We ran r2SCAN with half a core hole on an O atom (neighbours Ga at 1.90 Å (which has 4 O), Ga at 1.94 Å (5 O), Zn at 2.12 Å (5 O), In at 2.17 Å (6 O)) in amorphous InGaZnO4 of low density (5.53 g/cm³) (defect-free, quenched sample 5, 1 eV broadening, energy scale calibrated to ZnO's measured peak) (remark: such values missed their lab check; a learned potential made the glass) and found that its onset energy of the oxygen K-edge NEXAFS spectrum at the 0.25 Mb level is 532.61 eV, its O K-edge XAS intensity-weighted average energy (IWAE, 528–548 eV) is 539.27 eV, its O K-edge XAS peak position (1st of 3 peaks) is 534.9 eV, its photon energy of O K-edge absorption peak 2 of 3 is 541.6 eV and its photon energy at the 3rd of 3 O K-edge absorption maxima is 544.1 eV. When an O atom (neighbours Zn at 1.83 Å (which has 3 O), Zn at 1.96 Å (4 O), Zn at 2.02 Å (4 O), In at 2.40 Å (6 O); 2.82 Å from the defect) at an O vacancy (charge +2; the missing O was bonded to 1 Ga and 3 Zn; nearest metals Zn at 2.2 Å, Ga at 2.2 Å, Zn at 2.2 Å, Zn at 2.6 Å and Ga at 3.2 Å) in amorphous In-Ga-Zn-O (In:Ga:Zn = 2:1:3) (1 eV broadening, energy scale calibrated to ZnO's measured peak) is calculated with r2SCAN with a full core hole (remark: such values missed their lab check; a learned potential made the glass; includes a lasting rearrangement of the glass), the onset energy of the oxygen K-edge NEXAFS spectrum at the 0.25 Mb level is 531.70 eV, the O K-edge XAS intensity-weighted average energy (IWAE, 528–548 eV) is 538.55 eV, the O K-edge XAS peak position (1st of 5 peaks) is 533.1 eV, the photon energy of O K-edge absorption peak 2 of 5 is 535.6 eV, the photon energy at the 3rd of 5 O K-edge absorption maxima is 541.2 eV and the O K-edge NEXAFS peak position (4th of 5) is 543.7 eV. We ran r2SCAN with half a core hole on an O atom (neighbours Zn at 2.00 Å (which has 4 O), In at 2.09 Å (4 O), Zn at 2.11 Å (4 O), In at 2.30 Å (6 O); 2.69 Å from the defect) at an O vacancy (charge +2; the missing O was bonded to 2 In and 2 Zn; nearest metals Zn at 2.1 Å, In at 2.2 Å, In at 2.3 Å, Zn at 2.4 Å and Zn at 3.2 Å) in amorphous In-Ga-Zn-O (In:Ga:Zn = 5:1:6) (1 eV broadening, energy scale calibrated to ZnO's measured peak) (remark: such values missed their lab check; a learned potential made the glass) and found that its onset energy of the oxygen K-edge NEXAFS spectrum at the 0.25 Mb level is 531.16 eV, its O K-edge XAS intensity-weighted average energy (IWAE, 528–548 eV) is 538.30 eV and its photon energy hν of the single maximum in the O K-edge photoabsorption cross-section is 534.2 eV. When an O atom (neighbours Ga at 1.85 Å (which has 5 O), Ga at 2.02 Å (5 O), In at 2.09 Å (6 O)) in amorphous In-Ga-Zn-O (In:Ga:Zn = 2:3:1) (defect-free, quenched sample 2, 1 eV broadening, energy scale calibrated to ZnO's measured peak) is calculated with r2SCAN with a full core hole (remark: such values missed their lab check; a learned potential made the glass), the onset energy of the oxygen K-edge NEXAFS spectrum at the 0.25 Mb level is 531.72 eV, the O K-edge XAS intensity-weighted average energy (IWAE, 528–548 eV) is 538.68 eV, the O K-edge XAS peak position (1st of 4 peaks) is 533.5 eV, the photon energy of O K-edge absorption peak 2 of 4 is 536.4 eV, the photon energy at the 3rd of 4 O K-edge absorption maxima is 540.2 eV and the O K-edge NEXAFS peak position (4th of 4) is 543.1 eV. We ran r2SCAN with a full core hole on an O atom (neighbours In at 1.99 Å (which has 4 O), In at 2.02 Å (5 O), Ga at 2.05 Å (5 O); 2.85 Å from the defect) at an O vacancy (charge +2; the missing O was bonded to 1 In and 2 Ga; nearest metals Ga at 2.4 Å, In at 2.5 Å, Ga at 2.5 Å, In at 3.1 Å and Ga at 3.6 Å) in amorphous In-Ga-O with In:Ga = 1:2 (1 eV broadening, energy scale calibrated to ZnO's measured peak) (remark: such values missed their lab check; a learned potential made the glass; includes a lasting rearrangement of the glass) and found that its onset energy of the oxygen K-edge NEXAFS spectrum at the 0.25 Mb level is 530.62 eV, its O K-edge XAS intensity-weighted average energy (IWAE, 528–548 eV) is 538.77 eV, its O K-edge XAS peak position (1st of 5 peaks) is 533.4 eV, its photon energy of O K-edge absorption peak 2 of 5 is 536.3 eV, its photon energy at the 3rd of 5 O K-edge absorption maxima is 538.4 eV and its O K-edge NEXAFS peak position (4th of 5) is 540.3 eV. When an O atom (neighbours Ga at 1.82 Å (which has 4 O), In at 2.15 Å (6 O), In at 2.35 Å (6 O), In at 2.52 Å (7 O)) in amorphous In-Ga-Zn-O (In:Ga:Zn = 3:2:1) (defect-free, quenched sample 4, 1 eV broadening, energy scale calibrated to ZnO's measured peak) is calculated with r2SCAN with half a core hole (remark: such values missed their lab check; a learned potential made the glass), the onset energy of the oxygen K-edge NEXAFS spectrum at the 0.25 Mb level is 531.80 eV, the O K-edge XAS intensity-weighted average energy (IWAE, 528–548 eV) is 538.53 eV, the O K-edge XAS peak position (1st of 3 peaks) is 535.1 eV, the photon energy of O K-edge absorption peak 2 of 3 is 538.2 eV and the photon energy at the 3rd of 3 O K-edge absorption maxima is 542.1 eV. When an O atom (neighbours Ga at 1.83 Å (which has 4 O), In at 2.11 Å (5 O), Zn at 2.18 Å (4 O), In at 2.33 Å (6 O); 1.65 Å from the defect) at an O vacancy (charge +2; the missing O was bonded to 1 In, 2 Ga and 1 Zn; nearest metals Zn at 2.2 Å, Ga at 2.3 Å, Ga at 2.4 Å, In at 2.5 Å and Zn at 3.4 Å) in amorphous In-Ga-Zn oxide (In:Ga:Zn = 3:1:2) (1 eV broadening, energy scale calibrated to ZnO's measured peak) is calculated with r2SCAN with half a core hole (remark: such values missed their lab check; a learned potential made the glass), the onset energy of the oxygen K-edge NEXAFS spectrum at the 0.25 Mb level is 532.11 eV, the O K-edge XAS intensity-weighted average energy (IWAE, 528–548 eV) is 538.64 eV, the O K-edge XAS peak position (1st of 3 peaks) is 534.8 eV, the photon energy of O K-edge absorption peak 2 of 3 is 537.0 eV and the photon energy at the 3rd of 3 O K-edge absorption maxima is 543.4 eV. We ran r2SCAN with half a core hole on an O atom (neighbours Zn at 2.01 Å (which has 5 O), Zn at 2.03 Å (4 O), Zn at 2.12 Å (4 O), In at 2.13 Å (6 O)) in amorphous In-Zn oxide (In:Zn = 1:2) (defect-free, quenched sample 7, 1 eV broadening, energy scale calibrated to ZnO's measured peak) (remark: such values missed their lab check; a learned potential made the glass) and found that its onset energy of the oxygen K-edge NEXAFS spectrum at the 0.25 Mb level is 531.94 eV, its O K-edge XAS intensity-weighted average energy (IWAE, 528–548 eV) is 538.54 eV, its O K-edge XAS peak position (1st of 3 peaks) is 534.7 eV, its photon energy of O K-edge absorption peak 2 of 3 is 536.6 eV and its photon energy at the 3rd of 3 O K-edge absorption maxima is 541.3 eV. We ran r2SCAN with half a core hole on an O atom (neighbours Ga at 1.84 Å (which has 4 O), Zn at 1.92 Å (4 O), In at 2.20 Å (6 O)) in amorphous In-Ga-Zn oxide (In:Ga:Zn = 2:2:1) (defect-free, quenched sample 7, 1 eV broadening, energy scale calibrated to ZnO's measured peak) (remark: such values missed their lab check; a learned potential made the glass) and found that its onset energy of the oxygen K-edge NEXAFS spectrum at the 0.25 Mb level is 531.85 eV, its O K-edge XAS intensity-weighted average energy (IWAE, 528–548 eV) is 539.14 eV, its O K-edge XAS peak position (1st of 4 peaks) is 533.8 eV, its photon energy of O K-edge absorption peak 2 of 4 is 536.9 eV, its photon energy at the 3rd of 4 O K-edge absorption maxima is 538.9 eV and its O K-edge NEXAFS peak position (4th of 4) is 547.0 eV. When an O atom (of a hydroxyl; neighbours Zn at 1.96 Å (which has 4 O), In at 2.30 Å (6 O), In at 2.30 Å (5 O); H at 0.975 Å; 0.98 Å from the defect) at interstitial H (charge +1; as a hydroxyl; nearest metals In at 2.6 Å, Zn at 2.6 Å, In at 2.7 Å, In at 2.7 Å and In at 3.0 Å) in amorphous In-Zn oxide (In:Zn = 2:1) (1 eV broadening, energy scale calibrated to ZnO's measured peak) is calculated with r2SCAN with half a core hole (remark: such values missed their lab check; a learned potential made the glass; includes a lasting rearrangement of the glass), the onset energy of the oxygen K-edge NEXAFS spectrum at the 0.25 Mb level is 533.21 eV, the O K-edge XAS intensity-weighted average energy (IWAE, 528–548 eV) is 540.28 eV, the O K-edge XAS peak position (1st of 4 peaks) is 538.1 eV, the photon energy of O K-edge absorption peak 2 of 4 is 541.9 eV, the photon energy at the 3rd of 4 O K-edge absorption maxima is 544.1 eV and the O K-edge NEXAFS peak position (4th of 4) is 547.2 eV. We ran r2SCAN with half a core hole on an O atom (neighbours Zn at 1.83 Å (which has 4 O), Zn at 1.90 Å (4 O), Zn at 1.90 Å (4 O); 3.15 Å from the defect) at an O vacancy (charge 0; the missing O was bonded to 4 Zn; nearest metals Zn at 1.4 Å, Zn at 1.9 Å, Zn at 1.9 Å, Ga at 3.3 Å and Zn at 3.5 Å) in amorphous Ga-Zn-O with Ga:Zn = 1:5 (1 eV broadening, energy scale calibrated to ZnO's measured peak) (remark: such values missed their lab check; a learned potential made the glass) and found that its onset energy of the oxygen K-edge NEXAFS spectrum at the 0.25 Mb level is 531.74 eV, its O K-edge XAS intensity-weighted average energy (IWAE, 528–548 eV) is 538.91 eV, its O K-edge XAS peak position (1st of 2 peaks) is 536.8 eV and its photon energy of O K-edge absorption peak 2 of 2 is 545.7 eV. We ran r2SCAN with half a core hole on the mean spectrum of 8 random O atoms in amorphous In-Zn-O with In:Zn = 5:1 (defect-free, quenched sample 1, 1 eV broadening, energy scale calibrated to ZnO's measured peak) (remark: such values missed their lab check; a learned potential made the glass) and found that its onset energy of the oxygen K-edge NEXAFS spectrum at the 0.25 Mb level is 531.29 eV, its O K-edge XAS intensity-weighted average energy (IWAE, 528–548 eV) is 538.34 eV, its O K-edge XAS peak position (1st of 2 peaks) is 533.2 eV and its photon energy of O K-edge absorption peak 2 of 2 is 538.5 eV. We ran r2SCAN with a full core hole on an O atom (neighbours Ga at 1.88 Å (which has 4 O), Zn at 2.01 Å (4 O), Zn at 2.04 Å (4 O), Zn at 2.07 Å (4 O); 3.14 Å from the defect) at an O vacancy (charge +2; the missing O was bonded to 2 Ga and 1 Zn; nearest metals Ga at 3.0 Å, Zn at 3.0 Å, Ga at 3.0 Å, Ga at 3.0 Å and Ga at 3.7 Å) in amorphous Ga-Zn oxide (Ga:Zn = 1:1) (1 eV broadening, energy scale calibrated to ZnO's measured peak) (remark: such values missed their lab check; a learned potential made the glass; includes a lasting rearrangement of the glass) and found that its onset energy of the oxygen K-edge NEXAFS spectrum at the 0.25 Mb level is 532.56 eV, its O K-edge XAS intensity-weighted average energy (IWAE, 528–548 eV) is 538.49 eV, its O K-edge XAS peak position (1st of 3 peaks) is 535.3 eV, its photon energy of O K-edge absorption peak 2 of 3 is 541.2 eV and its photon energy at the 3rd of 3 O K-edge absorption maxima is 544.4 eV. We ran r2SCAN with a full core hole on an O atom (neighbours Zn at 2.05 Å (which has 4 O), In at 2.12 Å (6 O), In at 2.15 Å (5 O), In at 2.31 Å (7 O)) in amorphous In-Zn-O with In:Zn = 1:1 (defect-free, quenched sample 7, 1 eV broadening, energy scale calibrated to ZnO's measured peak) (remark: such values missed their lab check; a learned potential made the glass) and found that its onset energy of the oxygen K-edge NEXAFS spectrum at the 0.25 Mb level is 531.51 eV, its O K-edge XAS intensity-weighted average energy (IWAE, 528–548 eV) is 538.41 eV, its O K-edge XAS peak position (1st of 3 peaks) is 533.2 eV, its photon energy of O K-edge absorption peak 2 of 3 is 536.5 eV and its photon energy at the 3rd of 3 O K-edge absorption maxima is 546.5 eV. We ran LAK with a full core hole on r2SCAN geometries on the mean spectrum of 8 random O atoms in amorphous In-Ga-O with In:Ga = 2:1 (defect-free, quenched sample 7, 1 eV broadening, energy scale calibrated to ZnO's measured peak) (remark: such values missed their lab check; a learned potential made the glass) and found that its onset energy of the oxygen K-edge NEXAFS spectrum at the 0.25 Mb level is 531.80 eV, its O K-edge XAS intensity-weighted average energy (IWAE, 528–548 eV) is 538.41 eV, its O K-edge XAS peak position (1st of 2 peaks) is 533.8 eV and its photon energy of O K-edge absorption peak 2 of 2 is 538.5 eV. We ran r2SCAN with half a core hole on an O atom (neighbours Ga at 1.89 Å (which has 5 O), Ga at 2.01 Å (6 O), In at 2.22 Å (5 O)) in amorphous In-Ga-Zn-O (In:Ga:Zn = 1:4:1) (defect-free, quenched sample 2, 1 eV broadening, energy scale calibrated to ZnO's measured peak) (remark: such values missed their lab check; a learned potential made the glass) and found that its onset energy of the oxygen K-edge NEXAFS spectrum at the 0.25 Mb level is 531.82 eV, its O K-edge XAS intensity-weighted average energy (IWAE, 528–548 eV) is 538.97 eV, its O K-edge XAS peak position (1st of 3 peaks) is 534.5 eV, its photon energy of O K-edge absorption peak 2 of 3 is 539.3 eV and its photon energy at the 3rd of 3 O K-edge absorption maxima is 541.8 eV. We ran r2SCAN with a full core hole on an O atom (neighbours Ga at 1.85 Å (which has 5 O), Zn at 1.97 Å (4 O), In at 2.20 Å (6 O), In at 2.58 Å (6 O)) in amorphous In-Ga-Zn-O (In:Ga:Zn = 2:1:2) (defect-free, quenched sample 6, 1 eV broadening, energy scale calibrated to ZnO's measured peak) (remark: such values missed their lab check; a learned potential made the glass) and found that its onset energy of the oxygen K-edge NEXAFS spectrum at the 0.25 Mb level is 532.07 eV, its O K-edge XAS intensity-weighted average energy (IWAE, 528–548 eV) is 538.62 eV, its O K-edge XAS peak position (1st of 3 peaks) is 534.1 eV, its photon energy of O K-edge absorption peak 2 of 3 is 537.6 eV and its photon energy at the 3rd of 3 O K-edge absorption maxima is 542.5 eV. When an O atom (neighbours Ga at 1.82 Å (which has 4 O), In at 2.23 Å (5 O), In at 2.24 Å (5 O)) in amorphous In-Ga oxide (In:Ga = 3:1) (defect-free, quenched sample 3, 1 eV broadening, energy scale calibrated to ZnO's measured peak) is calculated with r2SCAN with half a core hole (remark: such values missed their lab check; a learned potential made the glass), the onset energy of the oxygen K-edge NEXAFS spectrum at the 0.25 Mb level is 531.46 eV, the O K-edge XAS intensity-weighted average energy (IWAE, 528–548 eV) is 538.25 eV, the O K-edge XAS peak position (1st of 4 peaks) is 533.9 eV, the photon energy of O K-edge absorption peak 2 of 4 is 536.7 eV, the photon energy at the 3rd of 4 O K-edge absorption maxima is 538.1 eV and the O K-edge NEXAFS peak position (4th of 4) is 542.1 eV. We ran r2SCAN with half a core hole on an O atom (of a hydroxyl; neighbours Ga at 1.92 Å (which has 4 O), Zn at 2.01 Å (4 O), Zn at 2.28 Å (5 O); H at 1.025 Å; 1.02 Å from the defect) at interstitial H (charge +1; as a hydroxyl; nearest metals Ga at 2.2 Å, Ga at 2.4 Å, Zn at 2.5 Å, Zn at 2.7 Å and Zn at 2.9 Å) in amorphous Ga-Zn-O with Ga:Zn = 1:2 (1 eV broadening, energy scale calibrated to ZnO's measured peak) (remark: such values missed their lab check; a learned potential made the glass) and found that its onset energy of the oxygen K-edge NEXAFS spectrum at the 0.25 Mb level is 533.83 eV, its O K-edge XAS intensity-weighted average energy (IWAE, 528–548 eV) is 540.54 eV, its O K-edge XAS peak position (1st of 2 peaks) is 539.1 eV and its photon energy of O K-edge absorption peak 2 of 2 is 541.7 eV. When an O atom (neighbours Ga at 1.81 Å (which has 4 O), Ga at 1.85 Å (4 O), Zn at 2.00 Å (4 O)) in amorphous Ga-Zn-O with Ga:Zn = 2:1 (defect-free, quenched sample 7, 1 eV broadening, energy scale calibrated to ZnO's measured peak) is calculated with r2SCAN with half a core hole (remark: such values missed their lab check; a learned potential made the glass), the onset energy of the oxygen K-edge NEXAFS spectrum at the 0.25 Mb level is 532.72 eV, the O K-edge XAS intensity-weighted average energy (IWAE, 528–548 eV) is 539.23 eV, the O K-edge XAS peak position (1st of 3 peaks) is 535.4 eV, the photon energy of O K-edge absorption peak 2 of 3 is 539.8 eV and the photon energy at the 3rd of 3 O K-edge absorption maxima is 545.5 eV. We ran r2SCAN with half a core hole on an O atom (neighbours Ga at 1.86 Å (which has 4 O), Ga at 1.92 Å (5 O), In at 2.12 Å (5 O); 3.59 Å from the defect) at an O vacancy (charge 0; the missing O was bonded to 1 In and 2 Ga; nearest metals Ga at 1.5 Å, In at 1.8 Å, Ga at 2.3 Å, Ga at 3.2 Å and Ga at 3.4 Å) in amorphous In-Ga-O with In:Ga = 1:5 (1 eV broadening, energy scale calibrated to ZnO's measured peak) (remark: such values missed their lab check; a learned potential made the glass) and found that its onset energy of the oxygen K-edge NEXAFS spectrum at the 0.25 Mb level is 532.30 eV, its O K-edge XAS intensity-weighted average energy (IWAE, 528–548 eV) is 539.03 eV, its O K-edge XAS peak position (1st of 2 peaks) is 537.5 eV and its photon energy of O K-edge absorption peak 2 of 2 is 539.2 eV. We ran r2SCAN with half a core hole on an O atom (neighbours Ga at 1.88 Å (which has 5 O), Ga at 1.92 Å (5 O), Ga at 1.93 Å (5 O), In at 2.39 Å (6 O)) in amorphous In-Ga-Zn-O (In:Ga:Zn = 1:3:2) (defect-free, quenched sample 8, 1 eV broadening, energy scale calibrated to ZnO's measured peak) (remark: such values missed their lab check; a learned potential made the glass) and found that its onset energy of the oxygen K-edge NEXAFS spectrum at the 0.25 Mb level is 532.74 eV, its O K-edge XAS intensity-weighted average energy (IWAE, 528–548 eV) is 539.90 eV, its O K-edge XAS peak position (1st of 3 peaks) is 534.6 eV, its photon energy of O K-edge absorption peak 2 of 3 is 538.3 eV and its photon energy at the 3rd of 3 O K-edge absorption maxima is 543.7 eV. When an O atom (of a hydroxyl; neighbours Ga at 1.89 Å (which has 4 O), Zn at 2.02 Å (4 O), Zn at 2.20 Å (5 O); H at 1.007 Å; 1.01 Å from the defect) at interstitial H (charge +1; as a hydroxyl; nearest metals Ga at 2.4 Å, Zn at 2.5 Å, Zn at 2.5 Å, Ga at 2.6 Å and Ga at 2.8 Å) in amorphous Ga-Zn-O with Ga:Zn = 5:1 (1 eV broadening, energy scale calibrated to ZnO's measured peak) is calculated with r2SCAN with a full core hole (remark: such values missed their lab check; a learned potential made the glass), the onset energy of the oxygen K-edge NEXAFS spectrum at the 0.25 Mb level is 534.31 eV, the O K-edge XAS intensity-weighted average energy (IWAE, 528–548 eV) is 539.82 eV, the O K-edge XAS peak position (1st of 3 peaks) is 536.4 eV, the photon energy of O K-edge absorption peak 2 of 3 is 539.2 eV and the photon energy at the 3rd of 3 O K-edge absorption maxima is 540.5 eV. When an O atom (neighbours Zn at 1.92 Å (which has 4 O), Zn at 2.01 Å (4 O), Zn at 2.03 Å (4 O), Zn at 2.18 Å (5 O)) in amorphous In-Zn-O with In:Zn = 1:5 (defect-free, quenched sample 5, 1 eV broadening, energy scale calibrated to ZnO's measured peak) is calculated with r2SCAN with half a core hole (remark: such values missed their lab check; a learned potential made the glass), the onset energy of the oxygen K-edge NEXAFS spectrum at the 0.25 Mb level is 531.32 eV, the O K-edge XAS intensity-weighted average energy (IWAE, 528–548 eV) is 538.72 eV, the O K-edge XAS peak position (1st of 4 peaks) is 535.2 eV, the photon energy of O K-edge absorption peak 2 of 4 is 537.5 eV, the photon energy at the 3rd of 4 O K-edge absorption maxima is 542.2 eV and the O K-edge NEXAFS peak position (4th of 4) is 545.1 eV. When an O atom (neighbours Ga at 1.87 Å (which has 4 O), Zn at 2.01 Å (4 O), Zn at 2.06 Å (4 O), In at 2.15 Å (5 O)) in amorphous In-Ga-Zn oxide (In:Ga:Zn = 1:3:6) (defect-free, quenched sample 8, 1 eV broadening, energy scale calibrated to ZnO's measured peak) is calculated with LAK with a full core hole on r2SCAN geometries (remark: such values missed their lab check; a learned potential made the glass), the onset energy of the oxygen K-edge NEXAFS spectrum at the 0.25 Mb level is 532.61 eV, the O K-edge XAS intensity-weighted average energy (IWAE, 528–548 eV) is 538.74 eV, the O K-edge XAS peak position (1st of 4 peaks) is 534.5 eV, the photon energy of O K-edge absorption peak 2 of 4 is 539.4 eV, the photon energy at the 3rd of 4 O K-edge absorption maxima is 542.0 eV and the O K-edge NEXAFS peak position (4th of 4) is 545.3 eV.